[PBEsol] CeNi9Si2 (I41/amd): density of electronic states g(E) within roughly 0.4 eV on either side of the Fermi level = 1.171 states/eV per atom
[AM05] Mg2Sc2Ag3Zn (P-4m2, No. 115): density of electronic states g(E) within roughly 0.4 eV on either side of the Fermi level = 0.591 states/eV per atom
[optB88-vdW] HfPd4Al3 (R-3m, No. 166), Ta_Hf, 1 in 4: density of electronic states g(E) within roughly 0.4 eV on either side of the Fermi level = 0.472 states/eV per atom
[PBEsol] TaIr (Pmma, No. 51), Mn_Ir (site 1 of 2), 1 in 12: density of electronic states g(E) within roughly 0.4 eV on either side of the Fermi level = 0.836 states/eV per atom
[PBEsol] Cu3SbSe4 (Pmn2_1, No. 31), P_Se (site 1 of 3), 1 in 16: density of electronic states g(E) within roughly 0.4 eV on either side of the Fermi level = 0.412 states/eV per atom
[mBEEF] Sr2RuGa6 (P-3), Sn substituting for Ga, 1 in 18: density of electronic states g(E) within roughly 0.4 eV on either side of the Fermi level = 0.422 states/eV per atom
[SG4] Zr4AuGaN2 (P-6m2, No. 187), Ga_Zr^× (site 1 of 2), 32-atom cell: density of electronic states g(E) within roughly 0.4 eV on either side of the Fermi level = 0.483 states/eV per atom
[optB86b-vdW] Ta3W4Cr (P4/mmm, No. 123): density of electronic states g(E) within roughly 0.4 eV on either side of the Fermi level = 0.570 states/eV per atom